Simulation summary

At the r²SCAN level, an In atom (bonded to 5 O; 2.65 Å from the defect) at interstitial H (charge -1; as a hydroxyl; nearest metals Ga at 2.4 Å, Zn at 2.6 Å, In at 2.6 Å, Ga at 3.0 Å and Ga at 3.1 Å) in InGaZnO4 (amorphous, low density, 4.75 g/cm³) (remark: such values missed their lab check, which had only other elements; a learned potential made the glass; metals trap two of the electrons, and in HSE06 such forms are almost never as stable as charge +1; includes a lasting rearrangement of the glass) shows an indium-115 quadrupolar coupling C_Q of 219 MHz and an EFG tensor asymmetry of 0.74.